First-principles data

At the r2SCAN level, Sr2RhCu in Amm2 shows a mean Bader atomic volume of strontium of 22.1 Å^3, a mean Bader atomic volume of rhodium of 35.4 Å^3 and a mean Bader atomic volume of copper of 27.6 Å^3.
At the r2SCAN level, FeNi3B2 in Fmm2 shows a mean Bader atomic volume of iron of 9.1 Å^3, a mean Bader atomic volume of nickel of 9.7 Å^3 and a mean Bader atomic volume of boron of 7.2 Å^3.
At the r2SCAN level, Ba3Pd3Sn in Cmcm shows a mean Bader atomic volume of barium of 29.0 Å^3, a mean Bader atomic volume of palladium of 28.2 Å^3 and a mean Bader atomic volume of tin of 32.2 Å^3.
According to r2SCAN, HfRhPtGa in I-4m2 has a mean Bader atomic volume of hafnium of 12.0 Å^3, a mean Bader atomic volume of rhodium of 17.5 Å^3, a mean Bader atomic volume of platinum of 20.2 Å^3 and a mean Bader atomic volume of gallium of 13.0 Å^3.
At the r²SCAN+rVV10 level, BiGaSe3 in Ama2 shows a mean Bader atomic volume of bismuth of 24.5 Å^3, a mean Bader atomic volume of gallium of 15.3 Å^3 and a mean Bader atomic volume of selenium of 35.0 Å^3.
At the r²SCAN+U level, BaCoNb2O8 in P-1 shows a mean Bader atomic volume of barium of 26.1 Å^3, a mean Bader atomic volume of cobalt of 6.6 Å^3, a mean Bader atomic volume of niobium of 10.1 Å^3 and a mean Bader atomic volume of oxygen of 15.3 Å^3.
At the r2SCAN level, SrZn2F7 in Cmmm shows a mean Bader atomic volume of strontium of 17.5 Å^3, a mean Bader atomic volume of zinc of 7.7 Å^3 and a mean Bader atomic volume of fluorine of 12.9 Å^3.
According to r²SCAN+rVV10, C6H6ClN in Pnma has a mean Bader atomic volume of carbon of 10.2 Å^3, a mean Bader atomic volume of hydrogen of 5.4 Å^3, a mean Bader atomic volume of nitrogen of 16.3 Å^3 and a mean Bader atomic volume of chlorine of 26.6 Å^3.
According to r²SCAN+U, Na3FePd2O6 in P-1 has a mean Bader atomic volume of sodium of 7.6 Å^3, a mean Bader atomic volume of iron of 7.9 Å^3, a mean Bader atomic volume of palladium of 12.8 Å^3 and a mean Bader atomic volume of oxygen of 12.9 Å^3.
At the r2SCAN level, Cu2Al in Cmcm shows a mean Bader atomic volume of copper of 14.8 Å^3 and a mean Bader atomic volume of aluminum of 7.5 Å^3.
According to r2SCAN, Pt6Cu2In in P4_2/mnm has a mean Bader atomic volume of platinum of 16.7 Å^3, a mean Bader atomic volume of copper of 10.6 Å^3 and a mean Bader atomic volume of indium of 13.0 Å^3.
At the r²SCAN+rVV10 level, CaPb2SnSe4 in P2/m shows a mean Bader atomic volume of calcium of 14.2 Å^3, a mean Bader atomic volume of lead of 25.5 Å^3, a mean Bader atomic volume of tin of 23.4 Å^3 and a mean Bader atomic volume of selenium of 33.3 Å^3.
According to r2SCAN, La3Rh in Pnma has a mean Bader atomic volume of lanthanum of 31.8 Å^3 and a mean Bader atomic volume of rhodium of 31.4 Å^3.
According to r2SCAN, columbite-type magnesium metavanadate has a mean Bader atomic volume of magnesium of 4.7 Å^3, a mean Bader atomic volume of vanadium of 6.4 Å^3 and a mean Bader atomic volume of oxygen of 12.2 Å^3.
According to r²SCAN+rVV10, CsCuHg2Cl8 in P-1 has a mean Bader atomic volume of cesium of 36.4 Å^3, a mean Bader atomic volume of copper of 10.8 Å^3, a mean Bader atomic volume of mercury of 23.9 Å^3 and a mean Bader atomic volume of chlorine of 29.7 Å^3.
At the r2SCAN level, ZrTiRh2Sb2 in Pm shows a mean Bader atomic volume of zirconium of 14.5 Å^3, a mean Bader atomic volume of titanium of 11.3 Å^3, a mean Bader atomic volume of rhodium of 21.7 Å^3 and a mean Bader atomic volume of antimony of 25.1 Å^3.
At the r2SCAN level, MgPd2As in Pnma shows a mean Bader atomic volume of magnesium of 6.3 Å^3, a mean Bader atomic volume of palladium of 21.0 Å^3 and a mean Bader atomic volume of arsenic of 18.4 Å^3.
According to r2SCAN, SrAgAu2Ge in Imm2 has a mean Bader atomic volume of strontium of 19.2 Å^3, a mean Bader atomic volume of silver of 21.0 Å^3, a mean Bader atomic volume of gold of 26.0 Å^3 and a mean Bader atomic volume of germanium of 18.9 Å^3.
At the r2SCAN level, La3Pd2Ag3 in Cmcm shows a mean Bader atomic volume of lanthanum of 23.5 Å^3, a mean Bader atomic volume of palladium of 24.1 Å^3 and a mean Bader atomic volume of silver of 25.3 Å^3.
At the r2SCAN level, Cs3Ca2PaO6 in C2/m shows a mean Bader atomic volume of cesium of 29.2 Å^3, a mean Bader atomic volume of calcium of 12.6 Å^3, a mean Bader atomic volume of protactinium of 16.1 Å^3 and a mean Bader atomic volume of oxygen of 16.5 Å^3.
At the r2SCAN level, AgZn2AlS4 in I-42m shows a mean Bader atomic volume of silver of 21.4 Å^3, a mean Bader atomic volume of zinc of 13.2 Å^3, a mean Bader atomic volume of aluminum of 5.2 Å^3 and a mean Bader atomic volume of sulfur of 27.5 Å^3.
According to r²SCAN+rVV10, Ni5AsSe2 in I4/mmm has a mean Bader atomic volume of nickel of 10.8 Å^3, a mean Bader atomic volume of arsenic of 14.0 Å^3 and a mean Bader atomic volume of selenium of 23.6 Å^3.
According to r2SCAN, TiVC in I-42d has a mean Bader atomic volume of titanium of 10.9 Å^3, a mean Bader atomic volume of vanadium of 11.9 Å^3 and a mean Bader atomic volume of carbon of 13.1 Å^3.
At the r²SCAN+U level, MnRuO4 in I4_1md shows a mean Bader atomic volume of manganese of 6.9 Å^3, a mean Bader atomic volume of ruthenium of 10.3 Å^3 and a mean Bader atomic volume of oxygen of 10.8 Å^3.